crystal; system; theory; remark; molecular adsorption energy (negative if bound) [eV]
bare Ru(0001); "HfCl4 adsorbed on a full inhibitor layer of iodoethane (bound by EtI → C2H4* + I* + ½ H2; 2.5 per nm²), less one molecule per cell,, 1.57 nm² cell"; r2SCAN+rVV10; not checked against measurements; -2.79
non-crystalline SiO2 with 4.1 surface OH groups per square nanometer; "bis(ethylcyclopentadienyl)ruthenium adsorbed on a full inhibitor layer of dichlorodimethylsilane (bound by SiMe2Cl2 + H* → SiC2H6Cl* + HCl; 2.8 per nm²), 1.45 nm² cell"; HSE06-D3(BJ)//r2SCAN+rVV10; "not checked against measurements; one patch of a glass that a learned potential made; the slab has a lower form"; -0.68
TiN (100), bare; "MoF6 adsorbed on a full inhibitor layer of acetic acid (bound by AcOH → C2H3O2* + ½ H2; 5.6 per nm²), less one molecule per cell,, 1.78 nm² cell"; rev-vdW-DF2//r2SCAN+rVV10; not checked against measurements; -3.04
bare NiSi(010), in the setting Pnma, whose b is the shortest axis; (dimethylamino)trimethylsilane adsorbed, 1.13 nm² cell; RPBE//r2SCAN+rVV10; "not checked against measurements; the slab has a lower form"; 0.30
AlN(0001), with NH2 on three in four of the top Al atoms and NH3 on the rest; tricarbonyl(1,3-cyclohexadiene)ruthenium adsorbed, 1.00 nm² cell; HSE06-D3(BJ)//r2SCAN+rVV10; "not checked against measurements; the polar slab has an unscreened field"; -0.63
amorphous Si3N4 with 4.3 NH2 and 4.3 NH per nm²; "HfCl4 adsorbed on a full inhibitor layer of butanoic acid (bound by nPrCOOH + NH2* → C4H7O2* + NH3; 4.3 per nm²), 1.16 nm² cell"; optB88-vdW//r2SCAN+rVV10; "not checked against measurements; one patch of a glass that a learned potential made; the slab has a lower form"; -1.16
clean (110) surface of tungsten; "HfCl4 adsorbed on a full inhibitor layer of (dimethylamino)trimethylsilane (bound by SiMe3(NMe2) → SiC5H14N* + ½ H2; 2.0 per nm²), 1.48 nm² cell"; optB88-vdW//r2SCAN+rVV10; "not checked against measurements; it binds more strongly between the inhibitors"; -0.52
clean (110) surface of molybdenum; "MoCl5 adsorbed on a full inhibitor layer of CF3COOH (bound by CF3COOH → C2OF3* + O* + ½ H2; 3.9 per nm²), 1.54 nm² cell"; rev-vdW-DF2//r2SCAN+rVV10; not checked against measurements; -0.56
amorphous TiO2 with 4.1 OH per nm²; (cyclopentadienyl)trimethoxohafnium adsorbed, 1.46 nm² cell; rev-vdW-DF2//r2SCAN+rVV10; "not checked against measurements; one patch of a glass that a learned potential made"; -1.87
amorphous Al2O3 with 7.2 OH per nm²; "trimethylaluminium adsorbed on a full inhibitor layer of (dimethylamino)trimethylsilane (bound by SiMe3(NMe2) + H* → SiC3H9* + C2H7N; 2.7 per nm²), 1.11 nm² cell"; optB88-vdW//r2SCAN+rVV10; "not checked against measurements; one patch of a glass that a learned potential made; the slab has a lower form"; -0.89
bare Cu(111); "MoO2Cl2 adsorbed on a full inhibitor layer of acetylacetone (enol) (bound by Hacac → C5H7O2* + ½ H2; 2.7 per nm²), 1.48 nm² cell"; rev-vdW-DF2//r2SCAN+rVV10; "not checked against measurements; the adsorbed precursor is ionized, so this holds only at about one per cell"; -0.56
(-111) facet of monoclinic HfO2 bearing 2.3 terminal and 2.3 bridging hydroxyl (OH) groups per square nanometer; MoO2Cl2 adsorbed, 1.31 nm² cell; HSE06-D3(BJ)//r2SCAN+rVV10; not checked against measurements; -2.44